DFT results

rev-vdW-DF2//r2SCAN+rVV10 predicts that the etch step (*O)3SiF + CF4(g) → (*O)2SiF2 + *OCF3 (CF4 breaking the Si-O back bond) on amorphous SiO2 surface bearing 4.1 OH per square nanometer (Si site with initial bond lengths Si-F 1.58 Å and Si-O 1.60, 1.61, 1.63 Å, breaking the 1.63 Å bond, 1.45 nm² cell) (remark: not checked against measurements; one patch of a glass that a learned potential made; one site of one small amorphous model; the reference surface relaxed to a lower form; the surface is metastable, as it has a lower form) has a binding energy of the reactant to the surface (negative if bound) of -0.28 eV and a ΔE_rxn from isolated reactants to product of -1.40 eV.